## gas-phase ligand exchange Cu(dmap)2 + BH3 → CuH(dmap) + BH2OCH(CH2N(CH3)2)(CH3), dmap: 1-dimethylamino-2-propoxide
transition-state theory with Eckart tunneling on r2SCAN-D4//ωB97X-D3(BJ) results
remark: not checked against measurements; in ωB97M-V at 300 °C it's limited by collisions, so only an upper bound; overstated, as the saddle lies below the reactants
log10 rate constant (cm3 molecule-1 s-1, 100 °C, high-P limit): -9.2
log10 rate constant (cm3 molecule-1 s-1, 200 °C, high-P limit): -9.2
log10 rate constant (cm3 molecule-1 s-1, 300 °C, high-P limit): -9.1
log10 rate constant (cm3 molecule-1 s-1, 400 °C, high-P limit): -9.2

## bare α-quartz SiO2(0001), closed by siloxane bridges, gain peak (mostly the N-C stretch of CH2 bonded to C and N) in the infrared difference spectrum (after less before, reacting groups only, field normal to the surface, 20 cm-1 line width) of the step Hf(NEtMe)4 → Hf(NEtMe)3* + NEtMe*, 1.4 nm² cell
r2SCAN+rVV10 results
remark: not checked against measurements; the product may have lower forms
integrated absorption intensity A gained per cell, as for one IR line of equal height: 22 km/mol